{"compound": "tetragonal NiCsO2", "space_group": "I-42d, No. 122", "method": "r2SCAN+U", "average volume per atom [Å3/atom]": 17.6}